r²SCAN+D3(BJ) predicts that a neutral Se-on-Ga antisite defect (SeGa) (site 6 of 7) in ordered Ga₀.₈₇₅Al₀.₁₂₅Te₀.₅Se₀.₅ [P3m1] (48-atom cell) has a M_tot per cell of 1 μB and a maximum spin magnetic moment on a single atom of 0.165 μB.
LDA gives P replacing S (PS) (site 1 of 6) in HfS₆TiZr [P3m1] (1 in 24) (remark: doubtful) a M_tot per cell of 0.010 μB and a maximum spin magnetic moment on a single atom of 0.001 μB.